Computed values

InLi3Na2O4 (C2, no. 5) was studied in r2SCAN+D3(BJ)-ATM, where its theoretical bandgap energy equals 1.8 eV.